Calculated properties

According to r2SCAN, a free-standing (100) nanofilm (thickness 1.02 nm) of scandium trialuminide (space group Pm-3m, cubic) (5-atomic-layer slab, Al termination on both surfaces, ordered Cl overlayer adsorbed on the upper one at a coverage of 6 atoms/nm², 300 K, current ∥ [011]) (remark: not checked against measurements) has a width-normalized ballistic conductance at ΔEF = -0.2 eV of 6.27 G₀/nm, a width-normalized ballistic conductance at ΔEF = -0.1 eV of 5.48 G₀/nm, a width-normalized ballistic conductance at ΔEF = +0.1 eV of 6.35 G₀/nm and a width-normalized ballistic conductance at ΔEF = +0.2 eV of 6.66 G₀/nm.